First-principles data

Mg5VO6 in No. 12
functional: PBEsol+SOC
mean electron effective mass: 0.35 m_e

Cs3RbSe2 in No. 115
functional: r²SCAN
mean electron effective mass: 0.34 m_e